Computed values

ScO in P63/mmc / DFT-r2SCAN / lattice constant a 3.097 Å / lattice constant c 5.325 Å / D_calc 4.577 g/cm^3 / mean distance to the closest neighbouring atom 2.229 Å
Ba5S4Se in No. 12 / PET-OMat-S (machine-learned potential) / GH 23.33 GPa / isotropic Young's modulus in the Voigt–Reuss–Hill (VRH) scheme 58.60 GPa / VRH Poisson's ratio 0.256 / polycrystalline longitudinal elastic wave velocity vl 4.059 km s⁻¹ / isotropic aggregate VS 2.324 km s⁻¹ / elastic-constant Debye temperature TD 236.4 K